Co2Zr3 (No. 12) was studied in r2SCAN meta-GGA, where its enthalpy of formation equals -0.2 eV/atom. Zn6PtIr (No. 25) was studied in r2SCAN meta-GGA, where its bulk resistivity times mean free path along the axis where the product is largest equals 23.7 ×10⁻¹⁶ Ω m². SrPtAl11 (C2/m) was studied in r2SCAN meta-GGA, where its 400–700 nm absorption cross section per volume of a sphere in water in the small-particle limit equals 7.4 μm²/μm³ and its 700–1350 nm absorption cross section per volume of a sphere in water in the small-particle limit equals 1.9 μm²/μm³. Within r2SCAN meta-GGA, SnGaPd4 (No. 62) is found to have a DOS at the Fermi level of 0.33 per eV per atom. Within r2SCAN meta-GGA, ordered Ba0.5Sr0.5ZrO3 (No. 123) is found to have a bulk modulus B of 164 GPa. Within r2SCAN+rVV10, Mg(ClO3)2·6H2O (No. 14) is found to have a V/N of 10 Å³ per atom. Sc8Se3S4 (C2/m) was studied in r2SCAN meta-GGA, where its imaginary part of the dielectric constant due to interband transitions at 3 eV equals 3.3 and its imaginary part of the dielectric constant due to interband transitions at 5 eV equals 5.3. Within HSE06 hybrid DFT, Ca3Cu3As4O16 (No. 5) is found to have a calculated min. direct gap of 3.92 eV.